First-principles data

Formula & Space group & Case & Theory & Computed energy band gap [eV] & experiment \\
\hline
gamma-Si$_3$N$_4$ & Fd$\bar{3}$m & +3% [111] uniaxial strain & LDA & 2.96 & unstrained Si3N4 (γ, spinel, Fd-3m): band gap 5.05 eV (direct) \\
RuPSe & P2$_1$/c & - & HSE06 & 0.94 & - \\
SnGeO$_4$ & I$\bar{4}$m2 & - & HSE06 & 3.16 & - \\
LaH$_2$I & P$\bar{3}$m1 & +3.6% shear, axes [11$\bar{2}$0] and [0001] & HSE06+D3 & 2.99 & - \\
intermetallic KAg$_2$ & Imma & fixed KIn$_2$ cell & r²SCAN & 0.00 & - \\
intermetallic TaIrNi & P6$_3$/mmc & - & LDA & 0.00 & - \\
CsRbAsBr$_5$ & Imm2 & - & HSE06 & 3.40 & - \\
Ga$_2$AlNSb$_2$ & I$\bar{4}$m2 & - & HSE06 & 0.00 & - \\
LiB & P63/mmc & - & HSE06 & 0.00 & - \\
CaTiCu2Ge & I-4m2 & on the lattice of CaTiIr2Ge & HSE06 & 0.00 & - \\
1T-HfS$_2$ & P$\bar{3}$m1 & - & HSE06+D3(BJ) & 1.85 & band gap 1.9 eV \\
Xe & Pm-3n & - & HSE06+D3 & 7.17 & Xe (solid): band gap 9.3 eV (direct) \\